Calculated properties

1. L12 IrMn3, at 600 K: r2SCAN (remark: These force constants put the top of the spectrum at 283 cm⁻¹, where frozen waves give 303, so the fit is doubtful) frequency below which heat is carried (50%) 94 cm-1, frequency below which heat is carried (90%) 213 cm-1
2. orthorhombic AlCrO8Pt2 (space group Immm), at 600 K: r2SCAN frequency below which heat is carried (50%) 108 cm-1, frequency below which heat is carried (90%) 230 cm-1